First-principles data

CdHgTe2 (space group P3m1), (11-20) surface, 9.2 Å film | r2SCAN | surface energy 0.17 J m-2
tin sulfide (SnS2) (space group Fd-3m, no. 227), (001) face, thickness t = 10.4 Å | PBE (remark: doubtful: it includes the strain energy of another functional's geometry) | surface energy 0.28 J m-2
W, (110) face, thickness t = 4.5 Å | PBE (remark: doubtful: it includes the strain energy of another functional's geometry) | surface energy 3.10 J m-2 [experiment: W (Im-3m): mean surface energy = 2.9 J/m² (crystal-vapor)]
La2GaAlO6 (space group I4/m), (100) surface, 10.8 Å film | LDA (remark: doubtful: it includes the strain energy of another functional's geometry) | surface energy 1.43 J m-2
intermetallic TiW (space group P21/m, no. 11), (001) face, thickness t = 10.3 Å | PBEsol | surface energy 2.53 J m-2
rutile GeO2 (space group P42/mnm), (001) surface, 7.3 Å film | PBE+D3(BJ) (remark: doubtful: it includes the strain energy of another functional's geometry) | surface energy 2.43 J m-2
ordered In0.4Ga0.6P0.2As0.8 (space group I-4m2, no. 119), (100) face, thickness t = 4.1 Å | PET-OMat-S (machine-learned potential) | surface energy 0.42 J m-2
hcp Rh, (0001) face, thickness t = 19.5 Å | PBEsol | surface energy 2.35 J m-2
hcp Cu, (0001) face, thickness t = 4.1 Å | PBEsol | surface energy 1.57 J m-2 [experiment: Cu (Fm-3m): mean surface energy = 1.65 J/m² (solid-vapor)]
intermetallic AgCuZn2 (space group P4/mmm, no. 123), (110) face, thickness t = 8.5 Å | LDA (remark: doubtful: it includes the strain energy of another functional's geometry) | surface energy 1.39 J m-2
ordered In0.5Al0.5P0.5As0.5 (space group P3m1, no. 156), (11-20) face, thickness t = 10.3 Å | RPBE (remark: doubtful: it includes the strain energy of another functional's geometry) | surface energy 0.40 J m-2
intermetallic IrCuAl2 (space group P4/mmm, no. 123), (110) face, thickness t = 12.6 Å | LDA (VWN) (remark: doubtful: it includes the strain energy of another functional's geometry) | surface energy 1.73 J m-2
GaAlS3 (space group C2/m), (100) surface, 22.7 Å film | PBEsol | surface energy 0.16 J m-2
bcc Fe (space group Im-3m), (110) surface, 5.9 Å film | MACE-MPA-0 (machine-learned potential) | surface energy 2.39 J m-2 [experiment: Fe (Im-3m): mean surface energy = 2.17 J/m²]
zinc-blende GaBi (space group F-43m, no. 216), (110) face, thickness t = 6.8 Å | WC | surface energy 0.44 J m-2
PtGeSe (space group Pca21, no. 29), (100) face, thickness t = 9.0 Å | PET-MAD-S 1.6 (machine-learned potential) | surface energy 1.03 J m-2
Sn3CGe2 (space group P3m1), (11-20) surface, 4.1 Å film | PBEsol | surface energy 0.51 J m-2
CaCo2P2 (space group I4/mmm), (100) surface, 5.8 Å film | PET-OMat-S (machine-learned potential) | surface energy 1.24 J m-2
zirconium tantalum silicide (ZrTaSi4) (space group F222, no. 22), (110) face, thickness t = 8.5 Å | PET-OMat-S (machine-learned potential) | surface energy 2.07 J m-2
ordered Sn0.5Si0.5C (space group P3m1, no. 156), (11-20) face, thickness t = 6.7 Å | PBEsol (remark: doubtful: it includes the strain energy of another functional's geometry) | surface energy 1.85 J m-2
Si2CGe (space group Pmn21, no. 31), (100) face, thickness t = 8.5 Å | LDA (remark: doubtful: it includes the strain energy of another functional's geometry) | surface energy 1.38 J m-2
niobium tungsten silicide (NbWSi4) (space group C2/m, no. 12), (100) face, thickness t = 16.1 Å | rev-vdW-DF2 (remark: doubtful: it includes the strain energy of another functional's geometry) | surface energy 2.27 J m-2
B2 FeCo (space group Pm-3m), (110) surface, 16.1 Å film | PET-OMat-S (machine-learned potential) | surface energy 2.31 J m-2
ordered TiPtGe0.5Si0.5 (space group R3m, no. 160), (11-20) face, thickness t = 6.2 Å | PBE (remark: doubtful: it includes the strain energy of another functional's geometry) | surface energy 2.06 J m-2
Cu2InAlSe4 (space group P-3m1), (11-20) surface, 7.9 Å film | MACE-MPA-0 (machine-learned potential) | surface energy 0.04 J m-2
ordered Hf0.5Zr0.5N (space group P4/mmm, no. 123), (110) face, thickness t = 9.0 Å | PBE (remark: doubtful: it includes the strain energy of another functional's geometry) | surface energy 1.38 J m-2
Al4SiO8 (space group C2/m, no. 12), (001) face, thickness t = 14.8 Å | PBEsol | surface energy 1.88 J m-2
intermetallic AuInSn (space group C2/m, no. 12), (001) face, thickness t = 17.4 Å | PET-OMAD-S (machine-learned potential) | surface energy 0.33 J m-2
intermetallic FeNi4 (space group C2/m, no. 12), (100) face, thickness t = 10.8 Å | EAM (force field) | surface energy 1.95 J m-2
intermetallic PtCdPb (space group P4/nmm, no. 129), (100) face, thickness t = 14.2 Å | PW91 (remark: doubtful: it includes the strain energy of another functional's geometry) | surface energy 0.52 J m-2
intermetallic Ag2CuSn (space group P21/m, no. 11), (010) face, thickness t = 7.0 Å | PBE | surface energy 0.67 J m-2
zinc tungsten oxide (ZnWO4) (space group P2/c, no. 13), (001) face, thickness t = 7.4 Å | PBEsol | surface energy 1.17 J m-2